crystal & system & functional & remark & result \\
\hline
V_O defect in the interface region of Si4O5N2 on Si(001) & 0.3 Å into the amorphous Si4O5N2 from interface 1, total charge 0, reaction: Si-Si + H2S → Si-SH + H-Si & DFT-r2SCAN & one path at one site in one model; not checked against measurements & activation energy of the forward reaction 2.17 eV; barrier height for the reverse reaction 2.22 eV; reaction energy, ΔE -0.05 eV \\
a Ga dangling bond (backed by two As and one O) near the interface of Al2O3 on Ga-terminated GaAs(001) & 0.8 Å into the GaAs from interface 1, the upper cation-terminated (001) face of GaAs against Al2O3, total charge 0, reaction: among the atoms of Ga-H + HF, a step that breaks Ga-H, Al-O, Al-O, O-Al and F-H and forms Ga-O, O-Al, O-Al, Al-F, Al-F, Al-O, Al-O and H-H & r²SCAN+rVV10 & one path at one site in one model; a more direct path may be much lower; the start is hardly a minimum; not checked against measurements & activation energy of the forward reaction 0.01 eV \\
a regular Hf-O bond near the interface of HfSiO4 on Si(001) & 1.4 Å into the amorphous HfSiO4 from interface 1, the upper (001) face of Si against HfSiO4, total charge 0, reaction: Hf-O + H2O → Hf-OH + H-O & RPBE & one path at one site in one model; the bonds that change differ from those named; not checked against measurements & activation energy of the forward reaction 1.67 eV; barrier height for the reverse reaction 0.58 eV; reaction energy, ΔE 1.09 eV \\
Ge dangling bond, two Ge and one Si backbonds, near the SiO2/Si0.25Ge0.75(001) interface with relaxed Si0.25Ge0.75 & 0.5 Å into the Si0.25Ge0.75 from interface 2, total charge -1, reaction: Ge-H + H in a bond of the channel → bare Ge + H2 & HISS & one path at one site in one model; the bonds that change differ from those named; the same calculation in HSE06 missed its lab check & activation energy of the forward reaction 1.31 eV \\
C adatom sitting over a second-layer C, with a dangling bond and three Si back-bonds, near the SiO2 interface on polar 4H-SiC faces & 0.5 Å into the amorphous SiO2 from interface 1, the Si face, (0001), of 4H-SiC against SiO2, total charge 0, reaction: C• + HF → C-F + H & DFT-r2SCAN & one path at one site in one model; a route with other bond changes is lower; the released atom ends up bonded, not free; an end point may not be fully relaxed; more than one step, with one saddle converged; the path dips below its start; not checked against measurements & activation energy of the forward reaction 1.54 eV \\
a Ge dangling bond (backed by two Ge and one O) near the interface of GeO2 on Ge(001) & 0.9 Å into the Ge from interface 1, total charge 0, reaction: Ge• + NH3 → Ge-NH2 + H & HISS & one path at one site in one model; the dangling bond's spin starts on another atom; the bonds that change differ from those named; the released atom ends up bonded, not free; not checked against measurements & activation energy of the forward reaction 1.90 eV; barrier height for the reverse reaction 0.45 eV; reaction energy, ΔE 1.45 eV \\
V_O near the a-ZrO2/a-Al2O3 interface & 0.6 Å into the amorphous ZrO2 from interface 1, total charge 0, reaction: the O vacancy + H2 → 2 H on its cations & r²SCAN+rVV10 & one path at one site in one model; the H2 is bound to the site; an end point may not be fully relaxed; the start is hardly a minimum; the climb out of an intermediate well exceeds this barrier; more than one step, with one saddle converged; not checked against measurements & activation energy of the forward reaction 0.01 eV \\
dangling bond of N3≡Ga• type near the GaN(0001)/HfO2 interface & 0.7 Å into the GaN from interface 1, the Ga face, (0001), of GaN against HfO2, total charge 0, reaction: Ga-H + H2O → Ga-OH + H2 & r²SCAN+rVV10 & one path at one site in one model; not checked against measurements & activation energy of the forward reaction 1.28 eV; barrier height for the reverse reaction 1.26 eV; reaction energy, ΔE 0.02 eV \\